Calculated properties

Q: What does r2SCAN+rVV10 give for NaBaBi [P-62m] (at 300 K)?
A: The size of cubic forces relative to harmonic forces in per cent for classical thermal motion is 21, the four-phonon percentage of the total scattering rate of heat-carrying phonons is 12 and the percentage of lattice thermal conductivity from wave-like tunnelling is 3.